Computed values

r²SCAN+rVV10//rev-vdW-DF2 run on the reaction RhCp(CO)2* → RhCp(CO)* + CO* on Si-terminated MnP-type RhSi(011) (axes b < a < c) (remark: this method puts whole depositions too far uphill) finished: reaction energy at infinite separation of the adsorbed species = -0.69 eV
DFT (r2SCAN) run on wurtzite GaN with Zn on 16.7% of the cation sites and Ti on 16.7% of the cation sites, (0001) film at 0% biaxial strain, one quasi-random Ga32Zn8Ti8N48 cell (remark: the same calculation in r2SCAN+rVV10 missed its lab check) finished: in-plane optical dielectric constant (perpendicular to c) = 6.14, electronic contribution-only relative permittivity ε∞,33, 3 ∥ c = 6.39
rev-vdW-DF2 run on elementary step MoHO2I* + * → MoO2I* + H* on Mo(110) finished: Mo–H distance in the transition state, breaking bond = 2.77 Å, absolute value of the transition-state imaginary frequency, frozen slab = 264 cm^-1, Q_ads^TS (Bader, net) = -2.23 e, ZPE(TS) − ZPE(reactant state) = -0.04 eV
harmonic transition-state theory on optB88-vdW//rev-vdW-DF2 run on the reaction WH2Cp2* + O* → WH2(cyclo[CCHCHCHCH])(Cp)* + OH* on W(110) (remark: the same calculation in rev-vdW-DF2 missed its lab check on barriers; the barrier may be far too high, as the path may not begin at the reactant's lowest pose) finished: log10 of the forward rate constant in site⁻¹ s⁻¹ at 200 °C and unit coverages = -6.6, log10 of the forward rate constant in site⁻¹ s⁻¹ at 300 °C and unit coverages = -3.1, log10 of the forward rate constant in site⁻¹ s⁻¹ at 400 °C and unit coverages = -0.6, log10 of the reverse rate constant in s⁻¹ at 300 °C, per site at unit coverages = 0.9
LAK ΔSCF on r²SCAN geometries run on InGaZnO4 in a low-density amorphous state at 4.75 g/cm³, Ga atom (neighbours O at 1.82, 1.82, 1.84 and 1.85 Å; nearest metal In at 2.79 Å), quenched structure 2, no defects (remark: not checked against measurements; a learned potential made the glass) finished: Ga 2p binding energy relative to the average for gallium in the defect-free film = -0.53 eV
transition-state theory on ωB97M-V//r²SCAN+rVV10 run on amorphous TiO2 with 4.1 OH per nm², reaction O-H* + Hf(OtBu)4 → O-Hf(OtBu)3* + tBuOH (Hf(OtBu)4 = tetrakis(tert-butoxo)hafnium), 1.46 nm² cell, gas at 10 Pa (remark: not checked against measurements; an upper limit; one patch of a glass that a learned potential made; the path is probably at a poor site) finished: activation energy from the local Arrhenius slope for gaseous product desorption at 250 °C = 0.70 eV, base-10 logarithm of the product desorption rate constant in s⁻¹ at 250 °C = 11.8
ωB97X-D3(BJ) run on gaseous LaBr2⁻, singlet, anion of: lanthanum dibromide finished: harmonic vibrational wavenumber (mode 1 of 3, in increasing order) = 27 cm^-1, harmonic vibrational wavenumber (mode 2 of 3, in increasing order) = 190 cm^-1, harmonic vibrational wavenumber (mode 3 of 3, in increasing order) = 227 cm^-1
a collision-limit estimate on ωB97M(2)//PBE0-D3(BJ) run on gas-phase reaction WCl2(NH2)4 → WCl2(NH2)3 + NH2 (remark: not checked against measurements) finished: common logarithm of an upper bound on the high-pressure-limit rate constant in s⁻¹ at 200 °C = -4.0, common logarithm of an upper bound on the high-pressure-limit rate constant in s⁻¹ at 300 °C = -0.1, common logarithm of an upper bound on the high-pressure-limit rate constant in s⁻¹ at 400 °C = 2.6
optB88-vdW on rev-vdW-DF2 geometries run on Cu(100) (clean surface), ordered monolayer of the amine C18H39N (R-NH2 → RNH2*, R = octadecyl), surface density 5.26 molecules per nm², 2 in each cell (remark: not checked against measurements; noisy by about 0.05 eV) finished: work function of the bare surface = 4.83 eV
r²SCAN+rVV10 with HSE06 band edges run on hexagonal BN, point defect Sr_B (remark: this method missed its lab check) finished: highest stable charge state = 1 e, lowest thermodynamically stable charge state = -1 e
DFT (r2SCAN) run on antipolar orthorhombic (Pbca) ZrO2 doped with 3.12 cat.% Mg, charge-compensated by oxygen vacancies on 1.56% of the O sites, film constrained in plane to the (001) net of the polar phase, biaxially strained by +1%, own lowest-energy orientation, alloy modeled by one Zr31MgO63 SQS (remark: not checked against measurements) finished: relative energy (polar Pca2_1 film = 0) = -9.3 meV per formula unit
PBE0-D3(BJ)//ωB97X-D3(BJ) run on gas-phase dissociative electron attachment e⁻ + Ga(vinyl) → Ga + C2H3⁻ (remark: not checked against measurements) finished: thermodynamic threshold (T = 0 K) = 2.43 eV
DFT (PBEsol) run on Ti3Rh2In3 in P-62m, r2SCAN structure finished: average Fermi velocity = 2.97 ×10⁵ m/s
RPBE-D3//r²SCAN+rVV10 run on AlCl3 adsorbate on β-phase Si3N4(0001) with 6.0 F and 6.0 NH per nm², coverage 0.67 × 10¹⁴ cm⁻², molecular state (remark: not checked against measurements) finished: adsorption energy with respect to 1/2 Al2Cl6(g) = -0.29 eV
scalar-relativistic LDA run on He + Hg system (two neutral atoms in free space), lowest potential curve found, separated-atom asymptote set to zero (remark: not checked against measurements) finished: potential energy of interaction with the atoms 0.8 Å apart = 58.70 eV, potential energy of interaction with the atoms 0.9 Å apart = 37.61 eV, potential energy of interaction with the atoms 1 Å apart = 24.57 eV, potential energy of interaction with the atoms 1.1 Å apart = 16.32 eV, potential energy of interaction with the atoms 1.2 Å apart = 11.02 eV, potential energy of interaction with the atoms 1.3 Å apart = 7.565 eV
r²SCAN+rVV10 run on (Gd,Ge):Hf0.5Zr0.5O2, tetragonal P42/nmc, 12.5% Gd plus 6.25% Ge cation-site substitution with compensating vacancies on 3.12% of O sites, no applied stress, one SQS realization with cell contents Hf13Zr13Gd4Ge2O62 (remark: not checked against measurements) finished: pseudocubic lattice parameter, shortest axis = 5.097 Å, bpc (apc ≤ bpc ≤ cpc) = 5.133 Å, long-axis lattice parameter of the pseudocubic cell = 5.155 Å
HSE06-D3(BJ) on r²SCAN+rVV10 geometries run on free-standing h-BN monolayer with one B vacancy and one Ne atom on its surface (remark: r2SCAN+rVV10 missed its lab check on the few such cases measured) finished: physisorption energy (negative if bound) = -0.029 eV
hybrid DFT (HSE06) run on polar orthorhombic (Pca21) Hf0.5Zr0.5O2 with Gd on 6.25% of the cation sites, Sc on 6.25% of the cation sites and compensating vacancies on 3.12% of the O sites, stress-free, one quasi-random Hf14Zr14Gd2Sc2O62 cell, single domain, axis 1 the long one and 3 along the polarization as counted from fluorite (remark: not checked against measurements; the polar phase is strongly distorted; functionals disagree widely) finished: piezo coefficient d33 = 0.1 pm/V, d33,f of a substrate-clamped film along the c axis = -0.13 pm/V
DFT (PBEsol) run on Ir in Fm-3m, Co on Ir's site at the 1/2⟨110⟩ edge dislocation, dislocation with b = 1/2⟨110⟩ lying along ⟨112⟩ in the (111) slip plane, defect–image distance 9.4 Å along the line (remark: the same calculation in r2SCAN missed its lab check in other metals) finished: defect–dislocation interaction energy, with attraction counted as positive = 0.49 eV
r²SCAN+rVV10 run on otherwise H-covered Si(001)-2×1 with rebonded SB steps, reaction SbCl3(g) → SbCl2* + Cl* (dissociative adsorption) at two neighbouring rebonded atoms at a step's foot (bare Si and bare Si), 4.73 nm² cell (remark: not checked against measurements) finished: energy of reaction, from isolated reactants to product = -3.08 eV
rev-vdW-DF2 run on elementary step CH3CHCH* + * → CH3CCH* + H* on Mo3Si(110) with Si termination finished: C–H distance in the transition state, breaking bond = 1.66 Å, absolute value of the transition-state imaginary frequency, frozen slab = 764 cm^-1, Q_ads^TS (Bader, net) = -1.25 e, ZPE(TS) − ZPE(reactant state) = -0.17 eV
hybrid DFT (HSE06) run on diamond (C), V_C–B_C center, global-minimum configuration found for each charge state finished: formation energy relative to the unstrained crystal at -1.5% hydrostatic volume strain, charge +1, Fermi energy at the valence band edge = 62 meV, formation energy relative to the unstrained crystal at +1.5% hydrostatic volume strain, charge +1, Fermi energy at the valence band edge = -74 meV, ΔEf at -2% biaxial strain in the (001) plane, lowest-energy defect orientation, q = +1, EF = E_VBM = 215 meV, ΔEf at +2% biaxial strain in the (001) plane, lowest-energy defect orientation, q = +1, EF = E_VBM = 13 meV, strain-induced shift in formation energy for the lowest-energy defect orientation, uniaxial stress along [110], -1% strain, q = +1, EF = E_VBM = 58 meV, strain-induced shift in formation energy for the lowest-energy defect orientation, uniaxial stress along [110], +1% strain, q = +1, EF = E_VBM = -11 meV
HISS run on hydrogen interstitial defect in amorphous In-Ga-Zn oxide of metal composition In:Ga:Zn = 1:2:1, site-averaged value (remark: a learned potential made the glass; leaves out levels buried in the valence band, so may be too shallow) finished: Kohn-Sham eigenvalue of the occupied H state minus E_CBM (q = -1) = -3.14 eV
r²SCAN+rVV10 run on MoO2Cl2 adsorbed on bare Ge(100), with buckled dimers (p(2×2)), coverage 0.78 per nm², intact (remark: this method missed its lab check) finished: adsorbate binding energy Eb (more negative = stronger binding) = -1.53 eV
r²SCAN-D4//ωB97X-D3(BJ) run on the gas-phase ion-pair formation e⁻ + HfEtCl → HfCl⁺ + C2H5⁻ + e⁻ (remark: not checked against measurements; the spin-orbit correction may lower a closed shell slightly too much) finished: thermodynamic threshold (T = 0 K) = 10.16 eV
ωB97M-V//ωB97X-D3(BJ) run on the gas-phase dissociative electron attachment e⁻ + GaClI2 → GaClI + I⁻ (remark: not checked against measurements) finished: thermodynamic threshold (T = 0 K) = -0.19 eV
rev-vdW-DF2//r²SCAN+rVV10 run on initially clean Al(111) after adsorption of 14.5 F atoms per nm², reaction 1/2 F2(g) → F(surface), A = 0.83 nm² per surface cell (remark: r2SCAN+rVV10 missed its lab check; a rebuilt layer, which a real surface needn't reach) finished: cumulative average reaction energy up to this coverage, starting from zero = -4.50 eV, mean differential reaction energy over the coverage step from 10.9 per nm² to this coverage = -4.70 eV
PBEsol at r²SCAN's lattice run on beta-Ga2O3, H_i–Li_Ga center, Cs-symmetric center with net charge +1 at a 4-coordinated gallium position (remark: further local modes may be missing) finished: H–O bond length at the defect = 0.985 Å, H...O separation between the hydrogen of the defect and the closest acceptor it points towards = 2.221 Å
PBEsol ΔSCF on HSE06 geometries run on orthorhombic Hf0.5Zr0.5O2(100) slab supported on non-crystalline Al2O3, mean line of the regular Al atoms inside the amorphous Al2O3 in a stack (remark: one small model of the interface; the alloy is an ordered stand-in) finished: core-level Al 2p binding energy (from the valence band maximum of orthorhombic Hf0.5Zr0.5O2, calibrated to one measured line) = 72.55 eV
r²SCAN+rVV10 run on SiMe3Cl adsorbed on bare NiSi(010), in the setting Pnma, whose b is the shortest axis, coverage 0.89 × 10¹⁴ cm⁻², molecular state (remark: the thin slab distorts; the surface is metastable, as it has a lower form; at best metastable, as a reacted form is lower in r2SCAN+rVV10) finished: surface deformation energy = 0.10 eV, distortion energy of the adsorbate, E_dist,ads = 0.04 eV, interaction energy of the deformed adsorbate and surface = -0.84 eV, nonlocal vdW term of the adsorption energy = -0.38 eV
r²SCAN+rVV10 run on a-Al2O3 (7.2 OH/nm²), reaction OH* + PhPO3H2 → C6H6O3P* + H2O (PhPO3H2 = phenylphosphonic acid), slab cell with a surface area of 1.11 nm² (remark: not checked against measurements; one patch of a glass that a learned potential made; the slab has a lower form) finished: energy of the adsorbed products relative to the separated reactants = -2.46 eV, ΔE_rxn (separated reactants → separated products) = -1.33 eV, ΔE_des (gaseous product) = 1.13 eV
ωB97M-V//ωB97X-D3(BJ) run on reaction TiCl3I(g) + e⁻ → TiCl2I⁺(g) + Cl⁻(g) + e⁻ (remark: not checked against measurements) finished: thermodynamic threshold (T = 0 K) = 8.99 eV